First-principles data

BaCuCrTe3 in P2_1/m, (010)-oriented surface, 6.3 Å slab by optB88-vdW => largest spin moment on one atom 3.711 μB
GdNbO4 in P2/c, (001) surface, 10.6 Å film by r²SCAN => largest spin moment on one atom 6.941 μB
TlCrOsO6 in P312 by r²SCAN => largest spin moment on one atom 2.290 μB
Rb2MnHgCl6 in R-3, (11-20)-oriented surface, 10.9 Å slab by PBEsol (remark: not the ground state) => largest spin moment on one atom 4.282 μB
SrCa5S6 in C2/m, phosphorus dopant on a sulfur site (site 2 of 2), on 1 of 24 sublattice sites by PBEsol (remark: doubtful: two programs disagree under PBEsol) => largest spin moment on one atom 0.505 μB
PbMn2Br6 in C2/m, sheet, 1 layer by LDA => largest spin moment on one atom 4.736 μB
V2SnO6 in P-31m by HSE06 => largest spin moment on one atom 0.984 μB
LiCaN in P4_2/mmc, neutral missing calcium atom, 24-atom simulation cell by PBEsol+SOC => largest spin moment on one atom 0.317 μB, largest orbital moment on one atom, in size 0.001 μB
LiVSi2O6 pyroxene, (110)-oriented surface, 12.5 Å slab by HSE06 => largest spin moment on one atom 1.613 μB
Sr3HfFe2O9 in P-3m1, ruthenium dopant on an iron site, on 1 of 6 sublattice sites by PBEsol (remark: doubtful: the cells may differ in a second way, such as a distortion that only some of them made, so their differences needn't come from the stated change) => largest spin moment on one atom 3.034 μB
KScRu2O6 in Imm2, (100)-oriented surface, 8.4 Å slab by HSE06 => largest spin moment on one atom 1.217 μB
In2Ga3P4Sb in P1, neutral missing indium atom (site 1 of 2), 30-atom simulation cell by BEEF-vdW => largest spin moment on one atom 0.326 μB
Ti2VO5 in C2/c by GAM => largest spin moment on one atom 2.238 μB
Ba2SrRuO5 in Immm by HSE06 => largest spin moment on one atom 0.271 μB
Li3CeSb2 in P-3m1 by LDA+U => largest spin moment on one atom 1.001 μB
CaI2 in R-3m, S substituting for I, 1 in 24 by rVV10 (remark: doubtful: differences from other cells or methods may come from unequal k-meshes, smearings or other settings) => largest spin moment on one atom 0.565 μB
Co2PdAu5Ni6 in C2 by HSE06 => largest spin moment on one atom 2.324 μB
Cs2Rh2NiS4 in Fmmm, (110) surface, 5.1 Å film by HSE06 => largest spin moment on one atom 0.957 μB
ZnV2O4 in R3m by WC => largest spin moment on one atom 1.908 μB [experiment: ZnV2O4 (Fd-3m): ordered moment 0.8 μB (for V)]
LiFeN in Pmn2_1, (100)-oriented surface, 4.3 Å slab by LDA (remark: doubtful) => largest spin moment on one atom 2.120 μB
AgNCO in P2_1/m, antimony dopant on an oxygen site, on 1 of 8 sublattice sites by optB88-vdW (remark: doubtful: differences from other cells or methods may come from unequal k-meshes, smearings or other settings) => largest spin moment on one atom 0.230 μB
Ba3HfFe2O9 in P-3m1 by BLYP (remark: doubtful: the moment doesn't fit the electron count, so bands are partly filled on this k-mesh) => largest spin moment on one atom 3.126 μB
zircon-type EuCrO4, (110)-oriented surface, 5.2 Å slab by PBEsol+SOC => largest spin moment on one atom 6.344 μB, largest orbital moment on one atom, in size 0.564 μB
La6IrO12 in R-3 by PBEsol => largest spin moment on one atom 1.296 μB
CsRb2CrF6 in Fm-3m by DD-RSH-CAM => largest spin moment on one atom 2.650 μB
KNa2CrO4 in I-42m, (100)-oriented surface, 14.4 Å slab by HISS => largest spin moment on one atom 0.870 μB
Rb2MnSe2 in Ibam by SOGGA (remark: not the ground state) => largest spin moment on one atom 4.228 μB
NiF3 in R-3 by vdW-DF => largest spin moment on one atom 1.303 μB
CrPd2O6, sheet by PBEsol+U => largest spin moment on one atom 2.179 μB
KMnSbI6 in P312 by r²SCAN => largest spin moment on one atom 4.440 μB
TiVO4 in P2_12_12_1 by HSE06 => largest spin moment on one atom 0.826 μB
Cu2FeAlO4 in P-3m1, (11-20)-oriented surface, 4.2 Å slab by HSE06 => largest spin moment on one atom 4.111 μB